r2SCAN+rVV10 predicts that B4O3N2 in C2/c has an atomic volume of 9 Å³ per atom.